{"compound": "Cr16SiC4", "space_group": "C2/m", "method": "r2SCAN meta-GGA", "net magnetization [μ_B/atom]": 0.00}